transition-state theory on HSE06-D3(BJ)//r²SCAN+rVV10 predicts that the reaction O-H* + HfCl4 → O-HfCl3* + HCl at a full inhibitor layer of octylphosphonic acid (bound by OctPO3H2 + OH* → PC8H17O3* + H* + H2O; 5.0 per nm²) on amorphous HfO₂ surface bearing 6.7 OH groups per nm² (lateral cell area 1.19 nm², under 10 Pa of gas) (remark: not checked against measurements; a surface atom is drawn up, over an unknown barrier; from a constrained structure, not a true saddle; one patch of a glass that a learned potential made; the final products' energy is unknown; the reference layer relaxed to a lower form; with estimated vibrations) has a log10 of the net rate per site in s⁻¹, ignoring competing reactions (150 °C) of -61.2, a log10 of the net rate per site in s⁻¹, ignoring competing reactions (250 °C) of -49.7 and a log10 of the net rate per site in s⁻¹, ignoring competing reactions (350 °C) of -41.9.